Ba4Zn2Sb3P in Cm, monoclinic
functional: HSE06
density: 5.216 g cm⁻³
average distance from each atom to its closest neighbor: 2.929 Å
lattice parameter a: 15.46 Å
unit cell dimension b: 6.863 Å
cell parameter along the c axis: 7.165 Å
β (conventional cell): 115.7 °

NiAu2Si in I-4m2, tetragonal
functional: PBEsol
density: 13.86 g cm⁻³
average distance from each atom to its closest neighbor: 2.663 Å
lattice parameter a: 3.766 Å
cell parameter along the c axis: 8.119 Å
mean distance between the gold site and the 12 closest atoms: 2.734 Å

LiCdGaTe3 in Cm, monoclinic
functional: PBEsol
density: 5.147 g cm⁻³
average distance from each atom to its closest neighbor: 2.649 Å
lattice parameter a: 14.68 Å
unit cell dimension b: 4.383 Å
cell parameter along the c axis: 6.355 Å
β (conventional cell): 115.5 °

Ca6Se3TeS2 in C2/m, monoclinic
functional: HSE06
density: 3.530 g cm⁻³
average distance from each atom to its closest neighbor: 2.892 Å
lattice parameter a: 13.24 Å
unit cell dimension b: 5.967 Å
cell parameter along the c axis: 8.392 Å
β (conventional cell): 108.4 °